## Ag4Cu [I4/m], (100) surface, 9.5 Å film
DFT (PBEsol) results
calculated band gap: 0.00 eV

## Hf₂Pd₃In [P-3m1]
DFT (PBEsol) results
calculated band gap: 0.00 eV

## Ag₂GaAl₄ (11-20) [R-3m], 4.5 Å film
hybrid DFT (HSE06) results
calculated band gap: 0.00 eV

## SmTl [Pm-3m]
hybrid DFT (HSE06) results
calculated band gap: 0.00 eV

## MgAs3P [Pc]
GW (G0W0@r2SCAN) results
calculated band gap: 0.78 eV

## MnRhNiAl (110) [F-43m], 8.3 Å film
TM results
calculated band gap: 0.00 eV

## Ni5GeS2 [I4/mmm], sheet, 2 layers
HISS results
calculated band gap: 0.00 eV

## RuPS [P21/c], (001) surface, 10.8 Å film
hybrid DFT (HSE06) results
calculated band gap: 0.87 eV

## YFBr₂ [P6₃/mmc]
N12 results
calculated band gap: 3.82 eV

## Sb₂SSeI₂ [Pm]
PBEsol+D3(BJ) results
calculated band gap: 0.80 eV

## Sc₂BiSbO₈ [Immm]
DD-r2SCANH+SOC results
calculated band gap: 3.14 eV

## Heusler TiPd₂Sn
hybrid DFT (HSE06) results
calculated band gap: 0.00 eV